DFT results

Crystal	System	Theory	Remark	Result
hydroxylated bixbyite In2O3(111) surface bearing 3.4 bridging OH/nm², after 0.6 OH/nm² were substituted by Cl	reaction OH(surface) + 1/2 Cl2(g) → Cl(surface) + 1/2 O2(g) + 1/2 H2(g), surface area of 1.78 nm² per cell	RPBE//r2SCAN+rVV10	not checked against measurements	mean reaction energy (from zero up to this coverage) 0.58 eV
clean GaN(000-1) surface with gallium adatoms in a (2×2) arrangement	reaction CH4(g) → CH3* + H* (dissociative adsorption; CH3 goes to the Ga adatom and H to the N rest atom) at an adatom and the nearest rest atom (bare Ga and bare N), A = 1.05 nm² per surface cell	r2SCAN+rVV10	-	C-Ga distance at the transition state (a bond that the reaction forms) 2.31 Å; H-N distance at the transition state (a bond that the reaction forms) 1.45 Å; C-H distance at the transition state (a bond that the reaction breaks) 1.38 Å; lower bound on the transition state's imaginary frequency 1449 cm-1
amorphous InGaZnO4 (cooled at 270 K/ps)	Zn atom (neighbours O at 1.86, 1.90 and 2.00 Å; nearest metal Ga at 3.03 Å; 2.63 Å from the defect) at interstitial H (charge +1; as a hydroxyl; nearest metals Zn at 2.4 Å, Zn at 2.6 Å, In at 2.7 Å, Ga at 3.0 Å and In at 3.0 Å)	LAK ΔSCF on r2SCAN geometries	not checked against measurements; a learned potential made the glass; includes a lasting rearrangement of the glass; without the cell's charged background, about 0.2 eV higher per unit of positive charge	core-level Zn 2p binding-energy shift (relative to its element's mean in the defect-free film) 0.41 eV
gas-phase ligand-exchange reaction MoF6 + SiH2Cl2 → MoHF5 + SiHCl2F	-	r2SCAN-D4//ωB97X-D3(BJ)	not checked against measurements	reaction enthalpy at 298 K -5.9 kJ/mol
β-Si3N4(0001) with 6.0 × 10^14 cm⁻² NH2 and 6.0 × 10^14 cm⁻² NH	etch step (*N)2(*NH)SiF + HCOOH(g) → (*N)2SiF(OCHO)···*NH2 (HCOOH adding across the Si-N back bond (to *NH)), surface area of 1.50 nm² per cell	transition-state theory on ωB97M-V//r2SCAN+rVV10 with a CCSD(T) cluster correction	r2SCAN+rVV10 missed its lab check on barriers; a lower path may exist	log10 of the rate of crossing the barrier in s⁻¹ (from the gas at 1 Torr, per free site, 25 °C) -9.7; log10 of the rate of crossing the barrier in s⁻¹ (from the gas at 1 Torr, per free site, 250 °C) -5.5; log10 of the rate of crossing the barrier in s⁻¹ (from the gas at 1 Torr, per free site, 600 °C) -3.1; log10 of the rate constant of crossing the barrier in s⁻¹ (from the adsorbed state, 25 °C) -8.2; log10 of the rate constant of crossing the barrier in s⁻¹ (from the adsorbed state, 250 °C) 0.3; log10 of the rate constant of crossing the barrier in s⁻¹ (from the adsorbed state, 600 °C) 4.8
CCCCC on Si-terminated C54-TiSi2(111)	-	RPBE//rev-vdW-DF2	the same calculation in rev-vdW-DF2 missed its lab check	formation energy (against CH4(g) and H2(g)) 9.69 eV
Si(100)-(2×1), with one H on each dimer atom	etch step (*Si)2(*SiH)CH + HCl(g) → (*Si)2CH2 + *SiHCl (HCl breaking the C-Si dimer bond; C in place of the reacting Si atom), 1.18 nm² cell	transition-state theory on HSE06-D3(BJ)//r2SCAN+rVV10 with a ωB97M-V cluster correction	r2SCAN+rVV10 missed its lab check on barriers	log10 of the rate of crossing the barrier in s⁻¹ (from the gas at 1 Torr, per free site, 25 °C) -24.4; log10 of the rate of crossing the barrier in s⁻¹ (from the gas at 1 Torr, per free site, 250 °C) -12.6; log10 of the rate of crossing the barrier in s⁻¹ (from the gas at 1 Torr, per free site, 600 °C) -6.1; log10 of the rate constant of crossing the barrier in s⁻¹ (from the adsorbed state, 25 °C) -19.3; log10 of the rate constant of crossing the barrier in s⁻¹ (from the adsorbed state, 250 °C) -5.8; log10 of the rate constant of crossing the barrier in s⁻¹ (from the adsorbed state, 600 °C) 1.4
Ruddlesden-Popper Sr3Hf2O7	(001) film at +2% biaxial strain, space group Cmc21, the ideal Ruddlesden-Popper cell's axes a ≤ b	DFT-PBEsol	not checked against measurements	lattice constant a 4.162 Å; lattice constant b 4.162 Å; lattice constant c 20.410 Å; volume per formula unit 176.75 Å³; mean bond angle at the anions that join octahedra 160.1 degrees
the gas-phase reaction InCl2Br → InClBr + Cl	-	a collision-limit estimate on ωB97M(2)//PBE0-D3(BJ)	not checked against measurements	log10 of an upper bound on the high-pressure rate constant in s⁻¹ (200 °C) -22.5; log10 of an upper bound on the high-pressure rate constant in s⁻¹ (300 °C) -15.5; log10 of an upper bound on the high-pressure rate constant in s⁻¹ (400 °C) -10.7
Ce-doped o-HfO2 (Pca2₁) at 12.5% of the cation sites, with the dopants layered in successive adjacent cation planes perpendicular to b	zero external stress, Hf28Ce4O64 periodic cell, one domain, index 1 for the long axis and 3 for the polar axis, pointing along P relative to fluorite	DFT (LDA)	not checked against measurements	elastic constant C11 398 GPa; elastic constant C22 404 GPa; elastic constant C33 393 GPa; elastic constant C23 148 GPa; elastic constant C13 142 GPa; elastic constant C12 165 GPa
organosilicate glass (SiCOH) with CH3/Si = 1 (Si22C22O33H66 model)	one CO molecule, at rest in the lowest-energy site of one cell, centered 2.43 Å from the nearest atom of the pristine glass, shortest contact O–H 2.67 Å	r2SCAN+rVV10	the glass is a bond-switching model	harmonic wavenumber of the guest with the glass held still (highest mode) 2190 cm-1; harmonic wavenumber of the guest with the glass held still (2nd highest mode) 110 cm-1; harmonic wavenumber of the guest with the glass held still (3rd highest mode) 100 cm-1; harmonic wavenumber of the guest with the glass held still (4th highest mode) 90 cm-1; harmonic wavenumber of the guest with the glass held still (5th highest mode) 70 cm-1; harmonic wavenumber of the guest with the glass held still (6th highest mode) 50 cm-1
bare Rh(111) surface	surface Rh atom (bonded to H and 9 Rh; level with the adsorbate-free surface's top heavy atom; one of 4 alike) beside reacted H2S (split into S (on Rh) and 2 × H (on Rh)), coverage 1.01 × 10¹⁴ cm⁻²	r2SCAN+rVV10	other products may be lower	bond length Rh-H 1.84 Å; shortest bond length Rh-Rh 2.63 Å; longest bond length Rh-Rh 2.74 Å
amorphous HfO2 with 6.7 OH per nm²	O atom (bonded to Mo; accepting an H bond from O) of intact adsorbed MoO2Cl2, coverage 0.84 per nm²	r2SCAN+rVV10	one small patch, and a learned potential made the glass	bond length O-Mo 1.69 Å; hydrogen-bond length from H to its acceptor (accepted from O) 1.99 Å; height above the adsorbate-free surface's top heavy atom 0.2 Å
AlN with 16.7% cation-site Ga doping in the layered-hexagonal (h-BN-type) phase, layers held planar	σ = 0, single SQS configuration, Al40Ga8N48	DFT-r2SCAN	-	lattice constant a 3.296 Å; lattice constant c 4.229 Å
isolated neutral Ne–In atom pair	lowest electronic state found, relative to the separated-atom limit	scalar-relativistic PBE0	not checked against measurements	interaction energy (0.2 Å apart) 8993.8 eV; interaction energy (0.25 Å apart) 5531.7 eV; interaction energy (0.3 Å apart) 3634.4 eV; interaction energy (0.35 Å apart) 2529.0 eV; interaction energy (0.4 Å apart) 1821.7 eV; interaction energy (0.45 Å apart) 1324.0 eV
Br/Al(111) with 10.9 Br atoms nm⁻² adsorbed on the originally clean surface	removal of one surface atom as AlBr3(g), surface area of 0.83 nm² per cell	rev-vdW-DF2//r2SCAN+rVV10	not checked against measurements; a rebuilt layer, which a real surface needn't reach; an upper bound	removal energy (at the easiest site found, with any ligands taken from the surface) 0.87 eV
(111)-oriented TiN with one NH on every N site of the next growth layer	C atom (in C3H9Si; bonded to 3 H and Si; one of 3 alike) of the adsorbed product of the step N-H* + SiMe3(NMe2) → N-SiMe3* + HNMe2, coverage 1.08 × 10¹⁴ cm⁻²	PBEsol ΔSCF on r2SCAN+rVV10 geometries	its lab check passed, but had no case like this; an idealized termination; the product may have lower forms; the hole is probably overscreened in this small cell	core-level C 1s binding energy (from the Fermi level, calibrated to one measured line) 284.98 eV
gas-phase ion-pair formation e⁻ + AlMe2(OSiH3) → AlMe(OSiH3)⁺ + CH3⁻ + e⁻	-	CCSD(T)//ωB97X-D3(BJ)	not checked against measurements	thermochemical threshold energy at 0 K 10.02 eV
non-crystalline HfAl2O5	reaction Al-O + H2O → Al-OH + H-O of one molecule with one Al-O bond, at one 1.77 Å bond picked as typical, with the attacked Al bonded to 4 O, and the leaving O to 2 Al and 1 Hf at angles of 113° and 142° to the bond, with the molecule beside it, before it reacts	r2SCAN+rVV10	a learned potential made the glass; other bonds change too	Bader charge of the attacked Al 2.48 e; Bader charge of the leaving O -1.57 e; Bader charge of the molecule's O -1.35 e; Bader charge of the transferred H 0.63 e
loss of one I atom from adsorbed RuI3 to the Ru(0001) surface, leaving RuI2* and I*	-	r2SCAN+rVV10//rev-vdW-DF2	the same calculation in rev-vdW-DF2 missed its lab check	activation barrier from the adsorbed reactant 0.14 eV
ZrO2:(Y,Ta) in the polar Pca2₁ phase, on 12.5% and 12.5% of cation sites respectively	σ = 0, one Zr24Y4Ta4O64 SQS supercell, coherent polarization reversal with polar/spacer layer exchange	r2SCAN+rVV10	not checked against measurements	energy of the reversed state relative to the start, with the dopants left in place -6.6 meV per formula unit; spontaneous polarization (half the charge switched along c) 52.2 μC/cm²
CH2NH adsorbed on the (110) facet of Mo3Si with Si as the terminating layer	-	detailed balance with unit sticking on optB88-vdW//rev-vdW-DF2	the same calculation in rev-vdW-DF2 missed its lab check on binding energies	log10 of the desorption rate constant in s⁻¹ (200 °C) 1.1; log10 of the desorption rate constant in s⁻¹ (300 °C) 4.0; log10 of the desorption rate constant in s⁻¹ (400 °C) 6.0
H atom transfer from adsorbed CH3C(CH)CH3 to the Si-terminated TaSi2(10-12) surface, leaving CH3C(C)CH3*	-	harmonic transition-state theory on rev-vdW-DF2	this method missed its lab check on barriers	log10 of the forward rate constant in s⁻¹ (200 °C) 4.6; log10 of the forward rate constant in s⁻¹ (300 °C) 6.0; log10 of the forward rate constant in s⁻¹ (400 °C) 7.0; log10 of the backward rate constant in s⁻¹ (300 °C, per site at unit coverages) 5.3
amorphous In3GaZn2O8 with an amorphous HfO2 overlayer	O atom (bonded to 1 Ga at 1.91 Å, 1 Hf at 2.09 Å and 2 In at 2.16 to 2.33 Å; 2.2 Å from the defect's centre; 1.1 Å into the amorphous In3GaZn2O8 from the interface) at an O vacancy (charge +2; 1.6 Å into the amorphous In3GaZn2O8 from the interface) in a stack	r2SCAN ΔSCF on HSE06 geometries	atoms' shifts narrowly missed their lab check; one small model of the interface; includes a wider rearrangement of the stack	core-level O 1s binding-energy shift (relative to the mean line inside the amorphous In3GaZn2O8 without the defect) 0.98 eV